First-principles data

Formula & System & Theory & Remark & Core-level C 1s binding-energy shift (relative to C bonded to 2 H, N and C in gaseous AlH3(NEtMe2)) [eV] & Initial-state part of the C 1s shift (relative to C bonded to 2 H, N and C in gaseous AlH3(NEtMe2)) [eV] & Final-state (screening) part of the C 1s shift (relative to C bonded to 2 H, N and C in gaseous AlH3(NEtMe2)) [eV] \\
\hline
hydroxylated α-Al$_{2}$O$_{3}$(0001) (15.3 bridging OH/nm²) & C atom (in C4H13AlN; bonded to 2 H, N and C) of the adsorbed product of the step O-H* + AlH3(NEtMe2) → O-AlH2(NEtMe2)* + H2, coverage 0.73 per nm² & r2SCAN ΔSCF on r2SCAN+rVV10 geometries & not checked against measurements; the product may have lower forms & -1.84 & -0.96 & -0.88 \\